DFT results

Na3AgCl4 (I4/mmm) by r²SCAN -> atomic volume 21.8 Å^3/atom
Cr2CAs (R-3m) by r²SCAN -> largest sphere-integrated spin magnetic moment 2.06 μB
BaPt2InSn (P4/nmm), 119Sn Mössbauer spectrum by r²SCAN -> Sn isomer shift δ (vs. CaSnO3 or SnO2) 1.85 mm/s, quadrupolar splitting for Sn 0.63 mm/s, V_zz(Sn) -7.64 ×10²¹ V/m², Sn-site field-gradient asymmetry parameter 0.00
CH8BLiN2O (C2/c) by r2SCAN+rVV10 -> splitting of the top two valence bands 0.00 eV
FeRh4Pt5 (Pmmm) by r²SCAN -> average Bader volume of Fe 10.0 Å³, average Bader volume of Rh 13.6 Å³, average Bader volume of Pt 16.0 Å³
Na2MgHfTe4 (P2/m) by r2SCAN shifted to the HSE06 gap + spin-orbit coupling -> 589 nm refractive index for polarization 33° off the c-axis 3.09, b-axis refractive index at 589 nm 3.81, refractive index for 589 nm light polarised at an angle of 15° to the a-axis 4.03
SrIrO4 (Pbcm) by r²SCAN -> Ir 5d orbital occupancy per atom 6.1, barycentre of the filled part of the Ir 5d band referenced to the Fermi energy -4.97 eV, O 2p orbital occupancy per atom 4.9, barycentre of the filled part of the O 2p band referenced to the Fermi energy -3.42 eV
BaYAu2 (P4/mmm) by r²SCAN -> partial DOS of Ba 5d states at E_F per eV and Ba atom 1.15, partial DOS of Y 4d states at E_F per eV and Y atom 1.08, partial DOS of Au 5d states at E_F per eV and Au atom 0.079
Ti3CrPt12 (P4/mmm) by r2SCAN + spin-orbit coupling -> MCA constant -0.65 MJ/m³, E_MAE -0.98 meV per magnetic atom, spin magnetization 0.17 T
Sc6NiBi2 (P-62m) by r²SCAN -> ⟨q_Bader⟩(Sc) 1.26 e, ⟨q_Bader⟩(Ni) -3.27 e, ⟨q_Bader⟩(Bi) -2.13 e
NdSbTe (P4/nmm) by r2SCAN+rVV10 -> partial DOS of Nd 5d states at E_F per eV and Nd atom 0.054, partial DOS of Sb 5s states at E_F per eV and Sb atom 0.025, partial DOS of Sb 5p states at E_F per eV and Sb atom 0.18, partial DOS of Te 5s states at E_F per eV and Te atom 0.006, partial DOS of Te 5p states at E_F per eV and Te atom 0.27
Cu3Au-type Ni3In by r²SCAN -> ⟨q_Bader⟩(Ni) -0.18 e, ⟨q_Bader⟩(In) 0.54 e
Hf3Zr3MnBi2 (P-62m) by r²SCAN -> NN Hf–Mn separation 2.64 Å, NN Hf–Bi separation 3.05 Å, NN Zr–Mn separation 3.05 Å
Ba2MoO5 (I4mm) by r²SCAN -> electron eff. mass (ab plane) 4.3 m_e, electron effective mass along [001] 2.4 m_e
Ag5F8 (C2/m) by r²SCAN -> average Bader volume of Ag 17.4 Å³, average Bader volume of F 14.1 Å³
Au8SnSb2 (P-1) by r²SCAN -> ΔH_f 0.04 eV per atom